DFT results

When Be₃CdTe₄ (space group P4̄3m) (temperature: 300, mass of: Cd, mass: 24.3) is calculated with Boltzmann equation in r2SCAN, with Cd's mass set to 24.3, the wave-like tunneling fraction of the lattice thermal conductivity at 300 K from the Boltzmann transport equation in r2SCAN with the mass of one element altered is 0.87 %, the four-phonon scattering fraction for heat-carrying modes at 300 K from the Boltzmann transport equation with r2SCAN and an altered atomic mass for one element is 9.7 %, the Λ50 at 300 K (phonon BTE, r2SCAN, mass of one element changed) is 87.5 nm, the a-axis lattice thermal conductivity κ_lat at 300 K with mass substitution on one element (r2SCAN, phonon BTE) is 18.11 W/(m K), the κl,b (300 K, BTE, r2SCAN, mass substitution on one element) is 18.11 W/(m K) and the κph ∥ c (300 K, phonon BTE, DFT-r2SCAN, modified mass for one element) is 18.11 W/(m K).
When Ag₃RbCs₂P₂ (space group R3̄m) (temperature: 300, mass of: Cs, mass: 39.1) is calculated with Boltzmann equation in r2SCAN+rVV10, with Cs's mass set to 39.1, the wave-like tunneling fraction of the lattice thermal conductivity at 300 K from the Boltzmann transport equation in r2SCAN with the mass of one element altered is 22.82 %, the four-phonon scattering fraction for heat-carrying modes at 300 K from the Boltzmann transport equation with r2SCAN and an altered atomic mass for one element is 27.9 %, the Λ50 at 300 K (phonon BTE, r2SCAN, mass of one element changed) is 5.3 nm, the a-axis lattice thermal conductivity κ_lat at 300 K with mass substitution on one element (r2SCAN, phonon BTE) is 0.52 W/(m K), the κl,b (300 K, BTE, r2SCAN, mass substitution on one element) is 0.52 W/(m K) and the κph ∥ c (300 K, phonon BTE, DFT-r2SCAN, modified mass for one element) is 0.46 W/(m K).